DFT results

crystal; case; theory; remark; kinetic energy of the Hf along the normal (at 138.08 fs) [eV]; kinetic energy of the Hf along the normal (at 181.38 fs) [eV]; kinetic energy of the Hf along the normal (at 225.27 fs) [eV]; kinetic energy of the Hf along the normal (at 278.78 fs) [eV]; kinetic energy of the Hf along the normal (at 330.17 fs) [eV]; kinetic energy of the Hf along the normal (at 371.67 fs) [eV]
fluorinated monoclinic HfO2(001), with 7.6 bridging F per nm²; recoil ejection of Hf from the surface, kick along the outward normal to the Hf atom, which has 4 Hf-O and 2 Hf-F bonds to the surface and lies 1.13 Å below the highest atom, 1.06 nm² cell at 0 K, one trajectory after a recoil of 17.35 eV; r2SCAN molecular dynamics; may be off, as the trajectory didn't conserve energy well; 1.65; 1.57; 0.90; 0.78; 1.41; 1.46